Calculated properties

yttrium-doped Hf₀.₅Zr₀.₅O₂, monoclinic P21/c polymorph, 6.25% cation-site substitution, 1.56% of O sites vacant as compensation, clamped to the polar phase's (001) plane at +3% biaxial strain, in its own lowest orientation, one quasi-random Hf15Zr15Y2O63 cell
functional: GGA-PBEsol
remark: not checked against measurements
energy difference from the polar Pca2_1 film, E − E_film(Pca2_1): -109.0 meV per formula unit

amorphous 5:1:3 indium-gallium-zinc oxide, O atom (neighbours In at 2.10 Å (which has 4 O), In at 2.10 Å (5 O), Zn at 2.12 Å (4 O), In at 2.18 Å (5 O); 2.77 Å from the defect) at an O vacancy (charge +1; the missing O was bonded to 4 In; nearest metals In at 1.9 Å, In at 2.1 Å, In at 2.1 Å, In at 2.5 Å and Zn at 3.2 Å)
functional: LAK on r²SCAN geometries
remark: a learned potential made the glass; the structure isn't a minimum in HSE06; it may ionize in a larger cell; this form is never the stable one in HSE06
site-projected s spin magnetisation (PAW sphere): 0.007 electrons
α minus β p-electron population in the atom's PAW sphere: 0.051 electrons

aqueous cleavage of the Ga-O bond of Ga(OH)2(H2O)-OGa(OH)2(H2O) (a cluster model of Ga2O3) by oxalic acid, 3 further explicit waters, etchant at 1 mol/L, a path on which the metal first binds the new group
functional: ωB97M-V/C-PCM//B3LYP-D4
remark: this method missed its lab check; no saddle was found, so a constrained structure stands in for it; includes the metal's uptake of water; the metal may hold too few waters; forms with a further bridge, which can be much lower, were left out
ΔG(separated reactants → transition state 2) for forming the Ga–O bond at 25 °C: 5.7 kJ mol⁻¹

a-InGaZnO₄, O atom (bonded to 1 In, 1 Ga and 1 Zn; 3.09 Å from the defect) at an O vacancy holding two H (charge +2; as one H on metal and a hydroxyl; the missing O was bonded to 2 In and 1 Zn; nearest metals In at 2.0 Å, In at 2.3 Å, Zn at 2.7 Å, Ga at 3.4 Å and Ga at 3.6 Å)
functional: HSE06 on r²SCAN geometries
remark: such values missed their lab check; a learned potential made the glass; the structure isn't a minimum in HSE06
NQCC C_Q for ¹⁷O: 5.30 MHz

uncovered (111) face of iridium, I atom (in I2Ti; bonded to Ti, and to Ir of the surface; one of 2 alike) of reacted TiI4 (split into I2Ti (on Ir) and 2 × I (on Ir)), coverage 0.98 per nm²
functional: r²SCAN+rVV10
remark: other products may be lower
I–Ti bond length: 2.71 Å
bond length between adsorbate I and surface Ir: 2.79 Å
vertical distance above the highest heavy atom of the adsorbate-free surface: 2.9 Å

an O vacancy in amorphous In-Ga oxide (In:Ga = 1:1), 180-atom sample no. 8, Fermi level at the conduction band minimum, against ½O2
functional: HISS
remark: a learned potential made the glass; not checked against measurements
formation energy of the most stable site plus percolation barrier for migration, charge +2: 4.52 eV

gas-phase dissociative electron attachment e⁻ + Hthd → (CH3)3CCCHC(O)C(CH3)3 + OH⁻, parent molecule: 2,2,6,6-tetramethyl-3,5-heptanedione (enol)
functional: B2GP-PLYP-D3(BJ)//ωB97X-D3(BJ)
remark: not checked against measurements
thermochemical threshold Eth(0 K): 3.37 eV

lattice diffusion of Si in fcc Al
functional: RPBE
remark: the same calculation in r2SCAN missed its lab check
Em of the substitutional Si–Al vacancy pair: 0.52 eV

α-cristobalite SiO₂(101) surface with 4.9 single silanol groups per nm², gain peak (mostly the Si-O stretch of O bonded to Hf and Si) in the infrared difference spectrum (after less before, reacting groups only, field normal to the surface, 20 cm-1 line width) of the step O-H* + HfCp(NMe2)3 → O-Hf(C5H5)(NMe2)2* + HNMe2, 1.6 nm² cell
functional: r²SCAN+rVV10
remark: not checked against measurements; the product may have lower forms
height-matched single-line IR intensity gained per simulation cell: 380 km/mol

non-crystalline In-Zn oxide of metal composition In:Zn = 1:2, O atom (bonded to 1 In and 3 Zn; 2.59 Å from the defect) at interstitial H (charge +1; as a hydroxyl; nearest metals Zn at 2.5 Å, Zn at 2.6 Å, In at 2.6 Å, In at 2.6 Å and Zn at 2.8 Å)
functional: LAK on r²SCAN geometries
remark: such values missed their lab check; a learned potential made the glass
NQCC C_Q for ¹⁷O: 2.10 MHz

Si(100)-(2×1), with one OH and one H on each dimer, and every OH on the same side of the row, Xe atom (no bond to the surface) of reacted XeF2 (split into Xe (with no bond to the surface) and 2 × F (on Si)), coverage 0.85 per nm²
functional: r²SCAN ΔSCF on r²SCAN+rVV10 geometries
remark: not checked against measurements; other products may be lower
xenon 3d5/2 core-electron binding energy shift (ΔCEBE) from Xe bonded to 2 F in gaseous XeF₂: -4.75 eV
initial-state term of ΔEB(Xe 3d5/2) relative to Xe attached to 2 F in XeF₂ gas: -3.66 eV
screening term in ΔEB(Xe 3d5/2) relative to Xe bound to 2 F in XeF₂(g): -1.09 eV

HfO₂ (amorphous), one He atom, at one cell's lowest site, centred 2.57 Å from the nearest atom of the undisturbed glass, closest contact He to O 2.60 Å
functional: rev-vdW-DF2 on r²SCAN+rVV10 geometries
remark: not checked against measurements; a learned potential made the glass
E(host + dissolved gas) − E(host) − E(free gas): 0.11 eV

reaction Ru(CH3C(O)CC(CH3)O)(acac)(CO)2* → Ru(acac)(CO)2* + CH3C(O)CC(CH3)O* on Al-terminated RuAl(100), acac: acetylacetonate
functional: r²SCAN+rVV10//rev-vdW-DF2
remark: the same calculation in rev-vdW-DF2 missed its lab check; a bond is so stretched that an adsorbate may be little more than its pieces; the barrier may be too low, as DFT didn't follow the whole path
intrinsic activation energy of the surface step, from the adsorbed reactant: 0.73 eV

shorted FeCAP made of (111)-oriented Pca21 Hf₀.₅Zr₀.₅O₂ and Ru(0001) electrodes, 6 cation planes thick, ordered alloy, hcp Ru strained to fit the film, abrupt single-domain model, polarization counted from cubic fluorite, with 1 O added for each outermost cation at its top interface, polarized away from the top interface
functional: LDA on r²SCAN+rVV10 geometries
remark: not checked against measurements; includes any change in the interface's reconstruction
uncorrected oxygen incorporation energy at the stoichiometric interface with respect to O₂ at 0 K: -2.59 eV per O added

a-Si:H supercell of composition H₁₂Si₁₀₈ (hydrogen atomic fraction 10%), reaction Si-Si + H2 → Si-H + H-Si of one molecule with one Si-Si bond, at one 2.33 Å bond picked as typical, with the attacked Si bonded to 4 Si, and the leaving Si to 4 Si at angles of 89°, 111° and 134° to the bond
functional: r²SCAN+rVV10
remark: barely checked against measurements; a learned potential made the glass; other bonds change too; probably about 0.2 eV too low, to judge by coupled cluster on molecules
activation barrier ΔE‡ referenced to the molecule's most stable precursor state at the bond: 1.89 eV

GaP, Oᵢ center, neutral, 1e20 defects/cm³, 300 K, relaxation-time approximation
functional: HSE06 (partly with r²SCAN force constants) + T-matrix and Boltzmann transport
remark: the same calculation in r2SCAN missed its lab check; rough, as an atom is too loosely held to be harmonic
50% accumulation frequency of the lattice thermal conductivity: 1.9 THz
MFP below which phonons contribute 50% of the lattice thermal conductivity: 460 nm

solid Yb(bipy)(S2CNEt2)3, molecular crystal, space group P21/c, 4 formula units per primitive cell
functional: rev-vdW-DF2
remark: this method missed its lab check on differences between like compounds; this functional's sublimation energies depend on the pseudopotentials
static sublimation energy without vibrational contributions: 264.4 kJ mol⁻¹
approximate solid-to-gas enthalpy change at 298 K (static energy change − 2RT): 259.4 kJ mol⁻¹
E(unrelaxed isolated molecule) − E(crystal per molecule): 286.5 kJ mol⁻¹
ΔE_relax (isolated molecule, crystal geometry → optimized geometry): -22.1 kJ mol⁻¹

rutile (TiO₂), Er_Ti center, in the growth that favours it most, with chemical potentials relative to the elements of -8.37 eV for Er and -7.76 eV for Ti
functional: r²SCAN with HSE06 band edges
remark: the guest's 4f shell is frozen; not checked against measurements
formation energy in the +1 charge state with the Fermi level at the valence band maximum: 2.42 eV
formation energy in the -1 charge state with the Fermi level at the valence band maximum: 3.15 eV
formation energy with the Fermi level at midgap: 1.46 eV

single Ti adatom on Ru(0001), with a quarter layer of O in hcp hollows (2×2), including any reaction with the surface
functional: RPBE
remark: the same calculation in r2SCAN+rVV10 missed its lab check; it reacts with the surface, and a lower structure may well be missing
binding energy relative to the free atom (positive = bound): 6.34 eV

NH₃ on NH-precovered Rh(111) (7.9 NH/nm²), 1.01 nm² cell
functional: rev-vdW-DF2
remark: this method missed its lab check on clean surfaces
ΔE_ads (negative for stable adsorption): -0.32 eV

a-Ga₂O₃, Ga atom (bonded to 4 O; 3.39 Å from the defect) at interstitial H (charge +1; as a hydroxyl; nearest metals Ga at 2.4 Å, Ga at 2.6 Å, Ga at 2.6 Å, Ga at 3.1 Å and Ga at 3.4 Å)
functional: r²SCAN
remark: such values missed their lab check; a learned potential made the glass; includes a lasting rearrangement of the glass
nuclear quadrupole coupling constant C_Q of ⁷¹Ga: 27.3 MHz
ηQ: 0.22

gas-phase dissociative electron attachment e⁻ + Se(vinyl)2 → Se(vinyl) + C2H3⁻
functional: ωB97M-V//ωB97X-D3(BJ)
remark: not checked against measurements
thermochemical threshold Eth(0 K): 2.29 eV

TiN in Fm-3m, free-standing 0.37 nm thick (111) film, 3 atomic layers, both faces Ti-terminated
functional: r²SCAN
remark: magnetic here, unlike the bulk, perhaps spuriously
relaxed interlayer spacing d_1,2 (layers numbered from the top): 1.144 Å
relaxed interlayer spacing d_2,3 (layers numbered from the top): 1.144 Å

Al₀.₇₅Sc₀.₂₅N (wurtzite), Zn content 8.33% and Si content 8.33% of cation sites, stress-free, one quasi-random Al28Sc12Si4Zn4N48 cell, single domain
functional: r²SCAN+rVV10
remark: not checked against measurements
piezoelectric tensor component e33: 2.13 C/m2
piezoelectric tensor component e31: -0.68 C/m2
piezoelectric tensor component e15: -0.30 C/m2
effective e31 of a clamped film: -1.74 C/m2

a-In₂O₃, O atom (bonded to 4 In; 3.57 Å from the defect) at an O vacancy (charge +2; the missing O was bonded to 4 In; nearest metals In at 2.1 Å, In at 2.2 Å, In at 2.9 Å, In at 3.0 Å and In at 3.9 Å)
functional: HSE06 on r²SCAN geometries
remark: such values missed their lab check; a learned potential made the glass
NQCC C_Q for ¹⁷O: 3.10 MHz

AlH₃ on Al-terminated Al₃Ti(110)
functional: detailed balance with unit sticking on optB88-vdW//rev-vdW-DF2
remark: the same calculation in rev-vdW-DF2 missed its lab check on binding energies
log10 k_des(200 °C) in s⁻¹: -2.5
log10 k_des(300 °C) in s⁻¹: 0.8
log10 k_des(400 °C) in s⁻¹: 3.1

one Li adatom on free-standing monolayer 1H-MoS₂ with one Mo replaced by Nb, at the transition state for passing through
functional: r²SCAN+rVV10
perpendicular distance from the mid-plane of the sheet: 0.00 Å
electrons lost by Li according to Bader charge analysis: 0.80 e
μ_Li (Hirshfeld): 0.00 μB
total spin moment M_tot: 0 μB
r_min(Li–Mo): 2.15 Å
r_min(Li–Nb): 2.19 Å

4H-SiC, O_C-B_C, 4H polytype, charge -1, C1 symmetry, atom: the defect's O, with 2 Si as neighbours
functional: HSE06 at r²SCAN's lattice
highest single-atom vibrational wavenumber with all other atoms frozen: 843 cm-1

electron-attachment-induced dissociation of gaseous BBr into Br⁻ and a neutral boron atom
functional: B2GP-PLYP-D3(BJ)//ωB97X-D3(BJ)
remark: not checked against measurements
thermochemical threshold Eth(0 K): 1.03 eV

[PtCl(OH)₄(H₂O)]− in water, octahedral, singlet
functional: ωB97M-V/SMD//B3LYP-D4 with no outer waters
Pt partial atomic charge (IAO): 1.64 e
IAO charge on the Cl ligand: -0.59 e
IAO charge on the water ligand: 0.19 e
mean IAO fragment charge per hydroxido ligand: -0.56 e
IAO partial charge of the most positively charged hydrogen atom: 0.442 e

the gas-phase dissociation PdI2 → PdI + I
functional: CCSD(T)//ωB97X-D3(BJ)
remark: not checked against measurements; includes a large, rough spin-orbit shift
bond dissociation energy at 0 K: 1.72 eV

Al2O3/SiO2 on Si(001), Si atom (bonded to 4 Si at 2.35 to 2.37 Å; 7.2 Å into the Si from the Si/SiO2 interface at the channel's lower face) in a stack
functional: r²SCAN ΔSCF on HSE06 geometries
remark: atoms' shifts narrowly missed their lab check; one small model of the interface; the frozen core made Si's shifts 12% too large in test molecules
Si 2p BE shift (reference: mean Si⁰ peak position inside the Si layer): 0.00 eV